* baddeleyite-type HfO2, substitutional Sc impurity at the Hf site (Sc_Hf), charge +1, spin 1, about C1 symmetry, nucleus: O with 1 Sc at 2.16 Å and 2 Hf at 2.16 to 2.23 Å, with the most spin: HSE06 (remark: a lower, rearranged state exists) isotropic hyperfine interaction with the oxygen-17 nucleus -22.5 MHz, ¹⁷O anisotropic HFCC A_aniso (A∥ = A_iso + 2A_aniso) -61.0 MHz, ¹⁷O quadrupole coupling constant -14.5 MHz, asymmetry parameter η 0.11, Voronoi atomic spin population ρ 0.823 electrons, s-projected spin magnetization within the atom's PAW sphere 0.012 electrons
* α-Al2O3 [#167], substitutional Ir impurity at the Al site (Ir_Al), charge -3, spin 1/2, about C1 symmetry, nucleus: O with 3 Al at 1.78 to 1.88 Å, 2.55 Å from the atom with the most spin: DD-PBE0 on HSE06 geometries (remark: this charge is never the stable one) isotropic hyperfine interaction with the oxygen-17 nucleus -15.7 MHz, ¹⁷O anisotropic HFCC A_aniso (A∥ = A_iso + 2A_aniso) -3.14 MHz, ¹⁷O quadrupole coupling constant 2.84 MHz, Voronoi atomic spin population ρ 0.023 electrons
* bixbyite In2O3, Mo-F pair (Mo_In–F_i), charge 0, spin 1, on the In site with 6 O at a mean 2.19 Å, about C1 symmetry, nucleus: O with 1 Mo at 1.96 Å and 2 In at 2.10 to 2.17 Å, 1.96 Å from the atom with the most spin: r²SCAN on HSE06 geometries (remark: in a test radical the isotropic part was over 25% off the all-electron value) isotropic hyperfine interaction with the oxygen-17 nucleus -3.22 MHz, ¹⁷O anisotropic HFCC A_aniso (A∥ = A_iso + 2A_aniso) -2.75 MHz
* MgO, F-Ti pair (F_O–Ti_Mg), charge +1, spin 1, about C4v symmetry, nucleus: O with 5 Mg at 2.09 to 2.14 Å and 1 Ti at 2.13 Å, 2.13 Å from the atom with the most spin, mean of 4 alike: r²SCAN on HSE06 geometries (remark: in a test radical the isotropic part was over 25% off the all-electron value) isotropic hyperfine interaction with the oxygen-17 nucleus -0.97 MHz, ¹⁷O anisotropic HFCC A_aniso (A∥ = A_iso + 2A_aniso) -2.24 MHz
* monoclinic ZrO2, Nb-F pair (Nb_Zr–F_i), charge -1, spin 1/2, about C1 symmetry, nucleus: O with 1 Nb at 1.99 Å and 2 Zr at 2.07 to 2.08 Å, 1.99 Å from the atom with the most spin: r²SCAN on HSE06 geometries (remark: in a test radical the isotropic part was over 25% off the all-electron value) isotropic hyperfine interaction with the oxygen-17 nucleus -0.04 MHz, ¹⁷O anisotropic HFCC A_aniso (A∥ = A_iso + 2A_aniso) -3.66 MHz
* rutile GeO2, Al-Si pair (Al_Ge–Si_Ge), charge 0, spin 1/2, about Cs symmetry, nucleus: O with 2 Ge at 1.85 to 1.87 Å and 1 Al at 1.91 Å, 2.7 Å from the atom with the most spin, mean of 2 alike: DD-PBE0 on HSE06 geometries isotropic hyperfine interaction with the oxygen-17 nucleus -4.52 MHz, ¹⁷O anisotropic HFCC A_aniso (A∥ = A_iso + 2A_aniso) -4.71 MHz, ¹⁷O quadrupole coupling constant 6.87 MHz, Voronoi atomic spin population ρ 0.024 electrons
* HfZrO4 [Pc], C on O's site next to La on Hf's site, polar orthorhombic phase, Hf and Zr in alternate (001) planes, charge 0, spin 1/2, on the O site with 2 Hf and 2 Zr at a mean 2.19 Å, about C1 symmetry, nucleus: O with 2 Hf at 2.02 to 2.23 Å and 1 Zr at 2.14 Å, 2.83 Å from the atom with the most spin: PBEsol on HSE06 geometries (remark: this charge is never the stable one) isotropic hyperfine interaction with the oxygen-17 nucleus -5.60 MHz, ¹⁷O anisotropic HFCC A_aniso (A∥ = A_iso + 2A_aniso) -3.86 MHz, ¹⁷O quadrupole coupling constant 1.47 MHz, Voronoi atomic spin population ρ 0.030 electrons
* beta-Ga2O3 [#12], Ca-Zn pair (Ca_Ga–Zn_Ga), charge -1, spin 1/2, on the Ga site with 4 O at a mean 1.84 Å and the Ga site with 6 O at a mean 2.00 Å, about C1 symmetry, nucleus: O with 3 Ga at 1.86 to 1.98 Å, 2.98 Å from the atom with the most spin: HSE06 isotropic hyperfine interaction with the oxygen-17 nucleus -2.63 MHz, ¹⁷O anisotropic HFCC A_aniso (A∥ = A_iso + 2A_aniso) -4.36 MHz, ¹⁷O quadrupole coupling constant 5.60 MHz, asymmetry parameter η 0.12, Voronoi atomic spin population ρ 0.022 electrons, s-projected spin magnetization within the atom's PAW sphere 0.001 electrons